According to r2SCAN meta-GGA, F at the Mo(110)/β-Si₃N₄(0001) coincidence interface (most stable site, one solute atom per 1.05 nm², matched at 15:2 surface cells, rotated by 19.5°, Si3N4 strained by 3.6% and 1.5%) (remark: an idealized interface, with no sites tried inside the Si3N4; a lower, rearranged form isn't counted) has a nearest Si neighbour distance from the F solute of 1.71 Å, a nearest Mo neighbour distance from the F solute of 2.33 Å, an atoms-in-molecules (AIM) charge of the F solute atom of -0.87 e and an atomic volume of the F solute (Voronoi) of 15.1 Å³.